First-principles data

At the r2SCAN with half a core hole level, an O atom (of a hydroxyl; neighbours Ga at 1.97 Å (which has 4 O), In at 2.24 Å (5 O), Zn at 2.31 Å (5 O); H at 0.966 Å; 0.97 Å from the defect) at interstitial H (charge +1; as a hydroxyl; nearest metals Ga at 2.4 Å, In at 2.6 Å, Zn at 2.8 Å, Ga at 3.2 Å and Zn at 3.3 Å) in a-InGaZnO₄ at a low density of 4.75 g/cm³ (1 eV broadening, energy scale calibrated to ZnO's measured peak) (remark: such values missed their lab check; a learned potential made the glass) shows an onset energy of the oxygen K-edge NEXAFS spectrum at the 0.25 Mb level of 533.82 eV, a center of gravity of the O K-edge absorption from 528 to 548 eV of 540.06 eV, an energy of the 1st of 4 peaks in the oxygen K-edge X-ray absorption spectrum of 535.6 eV, a hν at the 2nd of 4 O K-edge absorption maxima of 538.3 eV, an energy position of peak 3 of 4 in the O K-edge absorption spectrum of 541.2 eV and an energy of the 4th of 4 peaks in the oxygen K-edge X-ray absorption spectrum of 546.4 eV.